DFT results

Crystal  Case  Theory  Remark  Result
α-aluminium oxide  interstitial W atom, spin-polarized, total moment 0 μB at charge state +4 and 1 μB at charge state +3  DFT-r2SCAN  the same atoms are lower as another defect; one charge is never the lowest (negative U); the spin is unsure; it has rearranged away from the named sites; such values missed their lab check  spectral width of the emission at T = 0 K (e⁻ capture, initial q = +4) 0.65 eV; emission FWHM at 0 K for hole capture in charge state +3 0.65 eV
anatase (titania)  Mg substituting for Ti, spin-polarized, total moment 1 μB at charge state -1 and 0 μB at charge state -2  HISS  one charge is never the lowest (negative U); such values missed their lab check  spectral width of the emission at T = 0 K (e⁻ capture, initial q = -1) 0.66 eV